DFT results

## the reaction CH2C(C)CO* → CH2CC* + CO* on Ru(10-15)
RPBE//rev-vdW-DF2 results
remark: not checked against measurements
reaction energy (each species adsorbed separately): -1.13 eV

## TiAl3 (titanium trialuminide) (I4/mmm, No. 139), interstitial fluorine atom, energetically preferred site, F with 2 Al and 1 Ti neighbors, HF as the F source, H2 released
r²SCAN results
remark: not checked against measurements
solution energy (without zero-point energy): 1.39 eV
solution energy (with zero-point energy): 1.33 eV

## Mo(CH2CHCH2)4(g) + 12 O2(g) → Mo(s) + 12 CO2(g) + 10 H2(g)
optB88-vdW//rev-vdW-DF2 results
remark: this method missed its lab check, putting depositions too far uphill
electronic reaction energy: -48.01 eV
reaction free energy with each gas at 1 bar (200 °C): -54.58 eV
reaction free energy with each gas at 1 bar (300 °C): -55.64 eV
reaction free energy with each gas at 1 bar (400 °C): -56.73 eV

## Ir(CO)4 + CH4 abstraction channel of the gas-phase IrH(CO)4 + CH3 reaction
r²SCAN-D4//ωB97X-D3(BJ) results
remark: the same calculation in ωB97M-V missed its lab check on activation energies; strong spin-orbit coupling is left out
activation enthalpy at 298 K (from separated reactants, doublet path): -4.1 kJ/mol

## the reaction Al(N(CH3)2)3* + TaCl5* → Al(N(CH3)2)3Cl* + TaCl4* on Al-terminated Al3Ta(110)
rev-vdW-DF2 results
remark: this method puts whole depositions too far uphill; the program warned about an electronic state
reaction energy (each species adsorbed separately): -0.68 eV

## amorphous InGaZnO4 (cooled at 3 K/ps), O atom (bonded to 1 In, 1 Ga and 2 Zn at 1.90 to 2.15 Å), defect-free, quenched sample 8
HSE06 on r²SCAN geometries results
remark: such values missed their lab check; a learned potential made the glass
quadrupole coupling C_Q of ¹⁷O: 3.12 MHz

## amorphous SiO2 with 4.1 OH per nm², reaction [C4H12NSi]* + Mo(cht)(CO)3 → [C4H12NSi]Mo(cht)(CO)2* + CO (Mo(cht)(CO)3 = tricarbonyl(cycloheptatriene)molybdenum) at a full inhibitor layer of bis(dimethylamino)dimethylsilane (bound by SiMe2(NMe2)2 + H* → SiC4H12N* + C2H7N; 2.1 per nm²), 1.45 nm² cell, gas at 10 Pa
transition-state theory on optB88-vdW//r²SCAN+rVV10 results
remark: not checked against measurements; from a constrained structure, not a true saddle; one patch of a glass that a learned potential made; the reference layer relaxed to a lower form; the slab has a lower form; with estimated vibrations
log10 of the net rate per site in s⁻¹, ignoring competing reactions (150 °C): -8.7
log10 of the net rate per site in s⁻¹, ignoring competing reactions (250 °C): -7.3
log10 of the net rate per site in s⁻¹, ignoring competing reactions (350 °C): -6.4

## amorphous Si3N4 with 4.3×10¹⁴ cm⁻² NH2 and 4.3×10¹⁴ cm⁻² NH, MoCl5 adsorbed on a full inhibitor layer of hexafluoroacetylacetone (enol) (bound by Hhfac + NH2* → C5HO2F6* + NH3; 1.7 per nm²), less one molecule per cell,, 1.16 nm² supercell
HSE06-D3(BJ)//r²SCAN+rVV10 results
remark: not checked against measurements; one patch of a glass that a learned potential made; the slab has a lower form
molecular adsorption energy (negative if bound): -1.46 eV

## RhSi (rhodium silicide) (P213, No. 198), silicon vacancy
PBEsol + defect scattering theory results
remark: not checked against measurements; only the initial slope, as a whole at.% may add far less; may not be converged with the cell's size
residual resistivity in the dilute limit: 561 μΩ cm per at.%

## gas-phase dissociation TiCl2(NMe2)2⁻ → TiCl2(NMe2) + NMe2⁻
ωB97M-V//ωB97X-D3(BJ) results
remark: not checked against measurements
dissociation energy at 0 K: 4.14 eV

## gaseous SiH3Et, name: ethylsilane
ωB97M-V//ωB97X-D3(BJ) results
C 2p share of the orbital emptied by vertical ionization: 52 %
H 1s share of the orbital emptied by vertical ionization: 25 %
Si 3p share of the orbital emptied by vertical ionization: 20 %
root-mean-square radius of the orbital emptied by vertical ionization: 1.7 Å

## the reaction Al(C2H5)3* + ScCl3* → Al(C2H5)3Cl* + ScCl2* on Al/Sc-terminated Al3Sc(111)
harmonic transition-state theory on rev-vdW-DF2 results
remark: this method missed its lab check on barriers; the saddle is only one stage's, and another may be higher; DFT didn't follow the whole path
log10 of the forward rate constant in s⁻¹ (200 °C, per site at unit coverages): -3.3
log10 of the forward rate constant in s⁻¹ (300 °C, per site at unit coverages): -0.6
log10 of the forward rate constant in s⁻¹ (400 °C, per site at unit coverages): 1.2
log10 of the backward rate constant in s⁻¹ (300 °C, per site at unit coverages): 8.7

## gas-phase reaction NiCl2(thf) → NiCl2 + THF, thf: tetrahydrofuran
a collision-limit estimate on PBE0-D3(BJ) results
remark: not checked against measurements
log10 of an upper bound on the high-pressure rate constant in s⁻¹ (200 °C): 6.6
log10 of an upper bound on the high-pressure rate constant in s⁻¹ (300 °C): 8.4
log10 of an upper bound on the high-pressure rate constant in s⁻¹ (400 °C): 9.7

## gas-phase reaction CoCp(CO)(py) → CoCp(py) + CO, py: pyridine
ωB97M(2)//PBE0-D3(BJ) results
remark: this method missed its lab check; a ground state's spin is unsure
bond dissociation enthalpy at 298 K: 123.1 kJ/mol

## adlayer of atomic Ti on Si/Ti-terminated C54-TiSi2(131) (axes a < b < c), surface cell area 1.11 nm²
optB88-vdW//rev-vdW-DF2 results
remark: not checked against measurements; the program warned about an electronic state
mean formation energy per adsorbate (16.3 per nm², against Ti(s)): 0.10 eV

## adsorbate-free Mo(110) against model SiOCH (methylated a-SiO2, 2.8 Si-bound CH3 and 1.4 OH per square nanometre), initial uptake of bis(ethylcyclopentadienyl)ruthenium after the inhibitor ethanol (100 Pa; a full layer wherever it stays), at 10 Pa precursor
transition-state theory on rev-vdW-DF2//r²SCAN+rVV10 (no better than guessing on published processes) results
remark: this method missed its lab check on sticking probabilities; first steps on ideal surfaces, not a film's selectivity; one patch of a glass that a learned potential made; the limits are for a further step that takes 1 s or no time; the slab may have a lower form; this approach missed its lab check on selectivity; uptake on Mo(110) is rough; uptake on SiOCH is rough
lower limit of log10 of the uptake rate on Mo(110) over that on SiOCH (150 °C): 6.2
upper limit of log10 of the uptake rate on Mo(110) over that on SiOCH (150 °C): 9.2